Simulation summary

Within r2SCAN, LaCuGe₂ (Cmcm) is found to have a real part of the relative permittivity at 633 nm of -1.8 and an ε″(633 nm) of 22.

Within r2SCAN, YSnSi (Cmcm) is found to have a mean Bader charge on yttrium atoms of 1.61 e, a mean Bader charge on tin atoms of -0.53 e and a mean Bader charge on silicon atoms of -1.08 e.